{"formula": "In2Ga2As2PSb", "sg": "Cmm2", "xc": "PET-OMat-S (machine-learned potential)", "bulk modulus B0 [GPa]": 51}
{"formula": "AlTaW4", "sg": "Cmmm", "xc": "PBEsol", "bulk modulus B0 [GPa]": 248}
{"formula": "VFeP", "sg": "P6_3/mmc", "xc": "HSE06", "bulk modulus B0 [GPa]": 260}
{"formula": "La5Nb2O12", "sg": "C2/m", "xc": "MACE-MPA-0 (machine-learned potential)", "bulk modulus B0 [GPa]": 130}
{"formula": "Hf5Ta3V4", "sg": "I4mm", "xc": "PBEsol", "bulk modulus B0 [GPa]": 145}
{"formula": "Ir3In", "sg": "I4/mmm", "xc": "PET-OMAD-S (machine-learned potential)", "bulk modulus B0 [GPa]": 333}
{"formula": "RaTiO3", "sg": "Pm-3m", "xc": "PBEsol", "bulk modulus B0 [GPa]": 174}
{"formula": "LuYO4", "sg": "Cm", "xc": "PET-OMat-S+D3(BJ) (machine-learned potential)", "bulk modulus B0 [GPa]": 159}